amorphous GeS2, reaction Ge-S + H2 → Ge-H + H-S of one molecule with one Ge-S bond, at one 2.25 Å bond picked for a low transition state, with the attacked Ge bonded to 4 S, and the leaving S to 2 Ge at an angle of 104° to the bond / r2SCAN+rVV10 (remark: a learned potential made the glass; other bonds change too; the highest of 2 saddles; rough, as the saddle's unstable mode wasn't resolved; includes a lasting rearrangement of the glass; a higher saddle may lie on the way) / ΔZPE‡ relative to the separated gas molecule and glass host 0.11 eV